Calculated properties

1. monoclinic zirconia, Y substitutional on Zr (YZr), charge 0, spin 1/2, about C1 symmetry, nucleus: Zr with 7 O at 2.06 to 2.19 Å, 2.19 Å from the atom with the most spin: DD-PBE0 on HSE06 geometries (remark: a lower, rearranged state exists; the isotropic part is numerically unsure by about 3 MHz; the isotropic part lacks core polarization) a_iso(⁹¹Zr) 9.40 MHz